First-principles data

TaB$_2$ (#191), one O atom captured by the Ta monovacancy | r2SCAN (remark: not checked against measurements; the real crystal is probably full of vacancies, unlike this ideal one) | log₁₀(N$_{vac}$/N$_{host}$) for a trapped O fraction of 0.5 at T = 100 °C -13.4 | log₁₀(N$_{vac}$/N$_{host}$) for a trapped O fraction of 0.5 at T = 400 °C -7.8 | log₁₀(N$_{vac}$/N$_{host}$) for a trapped O fraction of 0.5 at T = 800 °C -5.2